Simulation summary

Task: estimate the PBEsol result for Co₂PtSi₆ [Immm].
Answer: lattice constant a 3.813 Å, lattice constant b 5.594 Å, lattice constant c 11.43 Å, density 6.561 g/cm³, mean distance to the nearest neighbour 2.324 Å and shortest distance from Si to its first shell of neighbours 2.298 Å

Task: estimate the PBEsol result for HfZrTi₂O₈ [C222] (+1% uniaxial strain parallel to [010]).
Answer: lattice constant a 5.474 Å, lattice constant b 10.19 Å, lattice constant c 5.474 Å, density 5.369 g/cm³, mean distance to the nearest neighbour 1.981 Å and shortest distance from O to its first shell of neighbours 1.973 Å